With r²SCAN + T-matrix and Boltzmann transport, we obtain for Cr on Si's site in 3C-SiC [F-43m] (neutral, 2 unpaired electrons, 1e20 defects/cm³) (remark: this method missed its lab check; leaves out scattering by the defect's spin or reorientation; may not be converged in the phonon mesh) a lattice thermal conductivity at 300 K with a boundary scattering length of 20 nm of 30.9 W/m-K, a lattice thermal conductivity at 300 K with a boundary scattering length of 100 nm of 70.7 W/m-K and a lattice thermal conductivity at 300 K with a boundary scattering length of 1000 nm of 134 W/m-K.